Calculated properties

[LAK on r²SCAN geometries] amorphous InGaZnO4 with a low mass density of 4.75 g cm⁻³, O atom (bonded to 2 In and 1 Ga; 3.02 Å from the defect) at interstitial H (charge -1; as H on metal; nearest metals Zn at 1.7 Å, In at 2.1 Å, Zn at 2.9 Å, In at 2.9 Å and Ga at 3.3 Å) (remark: such values missed their lab check; a learned potential made the glass; usually not the lowest form at this charge): ¹⁷O NMR quadrupolar coupling parameter C_Q = 4.87 MHz
[PBE0-D3(BJ)//ωB97X-D3(BJ)] gaseous NMe2Pr, name: N,N-dimethylpropylamine: vertical ionization potential = 8.11 eV, adiabatic IP = 7.36 eV
[r²SCAN+rVV10] perovskite-type SrTiO3 in which zirconium replaces 1 of the titanium atoms in 4 formula units, (001) film clamped to the lattice of SrMoO3, space group P1 (remark: not checked against measurements; for one orientation of the dopants): largest oxygen shift from the ideal position = 0.36 angstrom
[r²SCAN+rVV10] pristine molybdenum (110) substrate, surface Mo atom (bonded to H and 10 Mo, and to N of the adsorbate; 0.1 Å above the adsorbate-free surface's top heavy atom) beside the adsorbed product of the step N2H4 → NHNH2* + H* (N2H4 dissociates at a bond to H), coverage 0.89 per nm² (remark: the product may have lower forms): Mo–H bond length = 1.93 angstrom, lower end of the Mo–Mo bond-length range = 2.69 angstrom, maximum Mo–Mo bond length = 3.16 angstrom, Mo–N(ads) bond length = 2.21 angstrom
[ωB97M-V//ωB97X-D3(BJ)] gas-phase dissociation SnCl2(NCMe)⁺ → SnCl(NCMe)⁺ + Cl, NCMe: acetonitrile (remark: not checked against measurements): fragmentation energy at 0 K = 1.48 eV
[LC-ωPBE-D3(BJ)/SMD//B3LYP-D4] aqueous cleavage of the Si-O bond of Si(CH3)3-OSiH3 (a cluster model of a low-k organosilicate) by acetic acid, 3 further explicit waters, etchant at 1 mol/L, associative path (remark: this method missed its lab check; in ωB97M-V/SMD it lies below a neighboring minimum, so is no barrier from that side): relative Gibbs energy of TS2 (Si-O cleavage and H transfer, 25 °C, separated reactants = 0) = 108.1 kJ/mol
[detailed balance with unit sticking on optB88-vdW//rev-vdW-DF2] CH3CH2CH2CH3/IrAl(110) with mixed Al/Ir termination (remark: the same calculation in rev-vdW-DF2 missed its lab check on binding energies): log10(k_des/s⁻¹) at 200 °C = 10.6, log10(k_des/s⁻¹) at 300 °C = 11.4, log10(k_des/s⁻¹) at 400 °C = 12.0
[r²SCAN-D4//ωB97X-D3(BJ)] the gas-phase dissociative electron attachment e⁻ + SnMe3(CF3) → SnMe2(CF3)⁻ + CH3 (remark: not checked against measurements): 0 K thermochemical threshold energy = 0.44 eV